Simulation summary

Y4Ni2InSi4 (No. 12) | r2SCAN | ε2^inter(3 eV): 14 | ε2^inter(5 eV): 9.0
Nb2Au (No. 139) | r2SCAN | ε2^inter(3 eV): 16 | ε2^inter(5 eV): 10
La2PdCu3 (No. 25) | r2SCAN | ε2^inter(3 eV): 11 | ε2^inter(5 eV): 5.4
AcPaPt2Ge2 (No. 164) | r2SCAN | ε2^inter(3 eV): 13 | ε2^inter(5 eV): 10
V2InC (P63/mmc) | r2SCAN | ε2^inter(0.5 eV): 30 | ε2^inter(0.75 eV): 39 | ε2^inter(1 eV): 22 | ε2^inter(1.25 eV): 15 | ε2^inter(1.5 eV): 17 | ε2^inter(2 eV): 27
LaPtCuGa2 (P4/nmm) | r2SCAN | ε2^inter(3 eV): 8.3 | ε2^inter(5 eV): 9.2
Au2CuGe (No. 123) | r2SCAN | ε2^inter(3 eV): 15 | ε2^inter(5 eV): 5.8
In12Sn6Bi (No. 166) | r2SCAN | ε2^inter(3 eV): 9.0 | ε2^inter(5 eV): 2.1